DFT results

crystal; symmetry; theory; electron DOS effective mass [m_0]; conduction-band effective DOS at 300 K [cm^-3]; energy of the next conduction band above the lowest one [eV]; mh [m_0]; mdh* [m_0]; effective density of states for holes at T = 300 K [cm^-3]
YTb₂K₃O₆; C2/m, monoclinic; DFT-r2SCAN; 1.5; 4.7e+19; 0.73; 2.4; 4.6; 2.4e+20
YCuMo2O8; P1; DFT-r2SCAN; 2.7; 1.1e+20; 0.53; 3.6; 3.4; 1.6e+20
Sn₂GeI₆; P-31m, trigonal; r²SCAN+rVV10; 0.42; 6.8e+18; 0.54; 1.2; 3.2; 1.4e+20
AgPaSe3; C2/m; r²SCAN+rVV10; 12; 1.1e+21; 0.00; 1.4; 2.4; 9.2e+19